Calculated properties

## the gas-phase dissociative electron attachment e⁻ + WCl5(NH2) → WCl4(NH2)⁻ + Cl
CCSD(T)//ωB97X-D3(BJ) results
remark: not checked against measurements; some of this molecule's thresholds have a large triples correction
0 K thermochemical threshold energy: -1.09 eV